Computed values

HSE06+D3(BJ) predicts that C₄H₁₀N₂O₄ (Pccn, orthorhombic) has a mean electron mass of 2.84 electron masses. SCC-DFTB+LJ (tight binding) gives C18H10O4 (P-1) (remark: doubtful) a mean electron mass of 4.12 electron masses. DFT (r2SCAN) predicts that Ba₄AgAuO₆ (Cmcm, orthorhombic) (under 20 GPa) (remark: doubtful: the result may have an error that comes from the set-up or the analysis) has a mean electron mass of 0.97 electron masses. DFT (PBEsol) predicts that Mg₂LuBiO₆ (R3, rhombohedral) has a mean electron mass of 0.40 electron masses. DFT (PBEsol) predicts that LiYTi₂O₆ (R3, rhombohedral) (+1% [112̄0] uniaxial strain) (remark: doubtful) has a mean electron mass of 1.88 electron masses. DFT (PBEsol) predicts that AgGaO₂ (Pna2₁, orthorhombic) (+0.5% biaxial strain parallel to (100)) (remark: doubtful: the gap is so narrow that the bands may be inverted) has a mean electron mass of 0.20 electron masses. WC gives Ba2BiBr (R-3m) a mean electron mass of 0.42 electron masses. DFT-LDA gives C4H10S (P1) a mean electron mass of 1.03 electron masses. hybrid DFT (HSE06) gives Tl2PuCl6 (P-3m1) (remark: doubtful) a mean electron mass of 4.15 electron masses. HSE06+D3 gives ScBr₂I (C2/m, monoclinic) (+2.4% biaxial strain parallel to (001)) (remark: doubtful) a mean electron mass of 1.53 electron masses. DFT (PBEsol) predicts that Cs₃CuGe₄ (Pmmn, orthorhombic) has a mean electron mass of 0.77 electron masses. DFT (r2SCAN) gives C₁₄H₁₄N₄O₄ (P1̄, triclinic) (+3% biaxial strain parallel to (100)) (remark: doubtful) a mean electron mass of 5.79 electron masses.